Calculated properties

Y3ScC2 [R-3m, #166]; PET-MAD-S 1.6 (machine-learned potential); bulk modulus 51 GPa
Mg2CuGaSe4 [I-42m, #121]; GGA-PBEsol; bulk modulus 57 GPa
Cu2ScAlS4 [I-42m, #121]; GGA-PBEsol; bulk modulus 85 GPa
SrGaN [P4/nmm]; HSE; bulk modulus 64 GPa
ordered AlAs0.5Sb0.5 [P3m1, #156]; MACE-MPA-0 (machine-learned potential); bulk modulus 61 GPa
MgHgSnPbP4 [I-4, #82]; PET-MAD-S 1.6 (machine-learned potential); bulk modulus 59 GPa
Sc6B2InSn [Fm-3m, #225]; GGA-PBEsol; bulk modulus 86 GPa
Pb4SnS3Se2 [I4mm]; PET-OMAD-S (machine-learned potential); bulk modulus 52 GPa